ZnGaN2 in P-4m2 was studied in r²SCAN (remark: doubtful: the cell and its end members may not have kept one structure), where its ΔE_mix vs. F4̄3m ZnN and F4̄3m GaN equals 13.85 meV per atom.
Within MS2, Zn₃GaN₄ in P4̄3m, #215 (remark: doubtful: it includes the strain energy of another functional's geometry) is found to have a ΔE_mix vs. F4̄3m ZnN and F4̄3m GaN of 19.88 meV per atom.
Within MS2, ZnGa₃N₄ in P4̄3m, #215 (remark: doubtful: it includes the strain energy of another functional's geometry) is found to have a ΔE_mix vs. F4̄3m ZnN and F4̄3m GaN of 32.38 meV per atom.